compound & case & functional & remark & result \\
\hline
AlH on Ni(111) & - & optB88-vdW//rev-vdW-DF2 & the same calculation in rev-vdW-DF2 missed its lab check & energy of formation from Al(s) and H$_2$(g) -1.15 eV \\
F_i in a-In-Ga-Zn-O (In:Ga:Zn = 2:3:1) & site where it relaxes to a fluoride ion in the -1 charge state, F coordinated to Ga (1.98 Å) and In (2.19 Å), Fermi level at the CBM, relative to ½F$_2$ & HSE06 & a learned potential made the glass; not checked against measurements; one site in one model & energy required to form the defect in charge state -1 -3.30 eV \\
missing O atom near the interface of amorphous Al$_2$O$_3$ with amorphous InGaZn$_4$O$_7$ & mixed Al/In/Zn coordination (1/1/1), 0.2 Å inside a-InGaZn$_4$O$_7$ from interface 2, E$_F$ at the top of the a-InGaZn$_4$O$_7$ valence band, μ set by molecular O$_2$ & HSE06 & one site in one model; a lower structure may be missing; not checked against measurements & formation energy of the +2 charge state -1.03 eV \\
Ta(NH)I* on the N-terminated ε-TaN(10-11) surface & - & RPBE//rev-vdW-DF2 & the same calculation in rev-vdW-DF2 missed its lab check & reaction energy to form it from solid tantalum and gaseous HI, NH$_3$ and H$_2$ -2.63 eV \\
COH/CoAl(110) with mixed Al/Co termination & - & optB88-vdW//rev-vdW-DF2 & the same calculation in rev-vdW-DF2 missed its lab check & ΔE$_{form}$ with CH$_4$, H$_2$O and H$_2$ gases as the energy reference 1.04 eV \\
interstitial hydrogen near the interface between Si$_4$O$_5$N$_2$ and Si(001) & 2.4 Å into the Si from interface 1, bonded to 2 Si at charge +1, bonded to 1 Si at charge -1, Fermi level at the VBM of Si, against H2 molecules & r2SCAN & one site in one model; its depth differs with its charge; not checked against measurements & formation energy of the +1 charge state 0.83 eV; formation energy of the -1 charge state 2.03 eV \\
CH$_2$C(CH)CH$_2$ on the Al-terminated (100) surface of RuAl & - & r2SCAN+rVV10//rev-vdW-DF2 & the same calculation in rev-vdW-DF2 missed its lab check & E$_f$ (vs. CH$_4$(g), H$_2$(g)) 4.19 eV \\
O_i in amorphous Ga$_2$O$_3$ & at a site where it rests at charge 0 as a peroxide ion, with O bonded to Ga at 1.93 Å, Ga at 1.95 Å, and O bonded to Ga at 1.93 Å, Fermi level at the conduction band minimum, against ½O2 & HISS & a learned potential made the glass; not checked against measurements, and a related check on crystals missed; a single hole may be bound too weakly; one site in one model & energy required to form the defect in charge state -1 -0.44 eV \\